Computed values

chlorine on Ni sites in the NiAl(110) / Si-terminated 3C-SiC(111) coincidence interface, one solute per 1.16 nm² of interface, lattice-matched at 10:14 surface cells with a 10.9° twist, mismatch strain of 1.4% and -0.6% taken up by SiC by DFT-r2SCAN (remark: not checked against measurements; an idealized interface, with no sites tried inside the SiC) -> lowest segregation energy, referenced to a substitutional site in bulk NiAl (negative values favour segregation) -2.76 eV
a-InGaZnO (In:Ga:Zn = 2:1:1), O atom (bonded to 2 In and 1 Ga; 3.41 Å from the defect) at an O vacancy (charge +2; the missing O was bonded to 2 In and 1 Ga; nearest metals In at 2.2 Å, Ga at 2.9 Å, Zn at 3.2 Å, In at 3.4 Å and Ga at 3.8 Å) by DFT-r2SCAN (remark: such values missed their lab check; a learned potential made the glass) -> ¹⁷O NMR quadrupolar coupling parameter C_Q 4.78 MHz, quadrupole asymmetry parameter η 0.12
gas-phase reaction e + AlF(OH) → Al(OH) + F⁺ + 2e by r2SCAN-D4//ωB97X-D3(BJ) (remark: not checked against measurements) -> thermodynamic energy threshold E_thr at 0 K 22.41 eV
a single Co adatom on one layer of pseudomorphic Mo on Ta(110) by transition-state theory on r2SCAN+rVV10 (remark: not checked against measurements; the added element's arrangement is assumed) -> Γ_hop per path in the easiest direction at 25 °C 140000 s⁻¹, Γ_hop per path in the easiest direction at 100 °C 3.7e+06 s⁻¹, Γ_hop per path in the easiest direction at 250 °C 1.5e+08 s⁻¹, Γ_hop per path in the easiest direction at 400 °C 1.2e+09 s⁻¹